First-principles data

1. ZrV2O5 [Cc]: r2SCAN+U (remark: not an altermagnet) spin polarisation of a current along its best direction 0.00 %, largest altermagnetic splitting 0.00 eV, mean altermagnetic splitting 0.000 eV